First-principles data

1. SrHgSn in P63mc, +2% uniaxial deformation along [0001]: DFT (r2SCAN) (remark: without LO-TO splitting) highest Γ-point phonon frequency 135 1/cm
2. Sr8RuRh3 in Pm-3m: DFT (r2SCAN) (remark: without LO-TO splitting) highest Γ-point phonon frequency 145 1/cm
3. Au3In in Pmmn, biaxial ε_∥ = +1.5%, (001) plane: MACE-MPA-0 (machine-learned potential) (remark: without LO-TO splitting) highest Γ-point phonon frequency 126 1/cm
4. Nb3Ti2Mo in Amm2: DFT-PBEsol (remark: without LO-TO splitting) highest Γ-point phonon frequency 224 1/cm
5. CuCd2GaSe4 in I-4: hybrid DFT (HSE06) (remark: without LO-TO splitting) highest Γ-point phonon frequency 245 1/cm
6. InSn in P4/mmm, +2% axial strain along [100] at fixed cross-section: SevenNet-0 (machine-learned potential) (remark: without LO-TO splitting) highest Γ-point phonon frequency 44 1/cm
7. aluminum vanadate in F-43m, biaxial ε_∥ = -2%, (001) plane: DFT (r2SCAN) (remark: without LO-TO splitting) highest Γ-point phonon frequency 1069 1/cm
8. Ge3SbGaTe6 in R3m: rVV10 (remark: without LO-TO splitting) highest Γ-point phonon frequency 178 1/cm